Computed values

thallium mercury tin chloride Tl2HgSnCl4 [C2/m, No. 12] by r²SCAN+rVV10 shifted to the HSE06 gap => refractive index at long wavelengths 2.35, electronic permittivity 5.50, refractive index at 589 nm 2.52, birefringence at long wavelengths 0.164, birefringence at 589 nm 0.225, onset of direct absorption at 1 per μm 2.57 eV
ClCs2F5Re [I4mm, No. 107] by r²SCAN shifted to the HSE06 gap => refractive index at long wavelengths 1.56, electronic permittivity 2.44, refractive index at 589 nm 1.58, birefringence at long wavelengths 0.052, birefringence at 589 nm 0.057, Abbe number 59
magnesium tin germanide Mg4SnGe [R-3m, No. 166] by r²SCAN shifted to the HSE06 gap => refractive index at long wavelengths 3.82, electronic permittivity 14.6, refractive index at 589 nm 5.17, birefringence at long wavelengths 0.023, birefringence at 589 nm 0.318, onset of direct absorption at 1 per μm 1.27 eV
AuF16H4Sb2 [P-1, No. 2] by r²SCAN+rVV10 shifted to the HSE06 gap => refractive index at long wavelengths 1.48, electronic permittivity 2.20, refractive index at 589 nm 1.49, birefringence at long wavelengths 0.062, birefringence at 589 nm 0.067, Abbe number 64
magnesium hafnium tungsten oxide MgHfWO6 [P42nm, No. 102] by r²SCAN shifted to the HSE06 gap => refractive index at long wavelengths 2.16, electronic permittivity 4.65, refractive index at 589 nm 2.23, birefringence at long wavelengths 0.077, birefringence at 589 nm 0.078, Abbe number 23
Ca3MnI8 [R-3m] by r²SCAN+U+rVV10 shifted to the HSE06 gap => refractive index at long wavelengths 1.98, electronic permittivity 3.93, refractive index at 589 nm 2.04, birefringence at long wavelengths 0.026, birefringence at 589 nm 0.031, Abbe number 23
C12H21NO [P21, No. 4] by r²SCAN+rVV10 shifted to the HSE06 gap => refractive index at long wavelengths 1.62, electronic permittivity 2.64, refractive index at 589 nm 1.64, birefringence at long wavelengths 0.056, birefringence at 589 nm 0.063, Abbe number 57
NaBr·2H2O [P21/c, No. 14] by r²SCAN+rVV10 shifted to the HSE06 gap => refractive index at long wavelengths 1.56, electronic permittivity 2.42, refractive index at 589 nm 1.57, birefringence at long wavelengths 0.008, birefringence at 589 nm 0.010, Abbe number 44; vs experimental value: refractive index = 1.5252 (at 589 nm, greatest principal value)
strontium bismuth arsenide Sr3BiAs [Pmmn, No. 59] by r²SCAN shifted to the HSE06 gap with spin–orbit coupling => refractive index at long wavelengths 3.03, electronic permittivity 9.16, refractive index at 589 nm 3.46, birefringence at long wavelengths 0.134, birefringence at 589 nm 0.266, onset of direct absorption at 1 per μm 1.18 eV
PtSe2 [R-3m] by r²SCAN+rVV10 shifted to the HSE06 gap => refractive index at long wavelengths 3.80, electronic permittivity 14.4, refractive index at 589 nm 5.16, birefringence at long wavelengths 0.522, birefringence at 589 nm 1.982, onset of direct absorption at 1 per μm 1.37 eV
cesium indium bromide CsIn5Br6 [C2/m, No. 12] by r²SCAN+rVV10 shifted to the HSE06 gap => refractive index at long wavelengths 2.28, electronic permittivity 5.18, refractive index at 589 nm 2.50, birefringence at long wavelengths 0.022, birefringence at 589 nm 0.019, onset of direct absorption at 1 per μm 2.37 eV
Tb7CoI12 [R-3] by r²SCAN+rVV10 shifted to the HSE06 gap => refractive index at long wavelengths 2.72, electronic permittivity 7.41, refractive index at 589 nm 2.15, birefringence at long wavelengths 0.216, birefringence at 589 nm 0.451, onset of direct absorption at 1 per μm 0.70 eV